Computed values

r2SCAN+rVV10 gives SrLaI4 (C2/c) an average Sr Bader charge of 1.56 e, an average La Bader charge of 1.40 e and an average I Bader charge of -0.74 e.